DFT results

Within r2SCAN, a (100)-oriented Hf2CuIn surface [I4/mmm] (t_film = 6.6 Å) is found to have a mean distance to the nearest neighbour of 2.808 Å, a distance between the film's outermost nuclei of 4.506 Å and a shortest distance between two atoms of 2.673 Å.
Within PBEsol, a (100)-oriented Ba2ZnBi2 surface [Cmc21] (t_film = 7.3 Å) is found to have a mean distance to the nearest neighbour of 3.019 Å, a distance between the film's outermost nuclei of 6.574 Å and a shortest distance between two atoms of 2.657 Å.